According to scalar-relativistic MP2, the Na–Cr pair (neutral atoms, isolated) (collision: head-on, energy: CM frame, electronic state: lowest found) (remark: not checked against measurements) has a distance of closest approach (at 3000 eV) of 0.2615 Å.

According to scalar-relativistic r2SCAN, the P–Sr pair (neutral atoms, isolated) (collision: head-on, energy: CM frame, electronic state: lowest found) (remark: not checked against measurements) has a distance of closest approach (at 1000 eV) of 0.523 Å and a distance of closest approach (at 3000 eV) of 0.3458 Å.